Computed values

| Formula | Space group | Method | Remark | Magnetic moment [μB per atom] |
|---|---|---|---|---|
| Mn2Rh3Sb | P-3m1 | r2SCAN | - | 1.67 |
| Tc4GeAs6Te | Pm | LDA | - | 0.00 |
| RbAc6P5Te2 | R-3m | HSE06 | - | 0.00 |
| SrIn2GeN4 | I-42m | r²SCAN+rVV10 | - | 0.00 |
| Al7Ge13Si4Te8 | P3m1 | optB86b-vdW | the magnetic order is undecided | 0.03 |
| silver aluminum oxide Ag5Al2O4 | P-3m1 | r2SCAN | - | 0.00 |
| Lu17Ga18HfO53N | P3m1 | r2SCAN | - | 0.00 |
| Na3NbSe4 | Fdd2 | r²SCAN+rVV10 | - | 0.00 |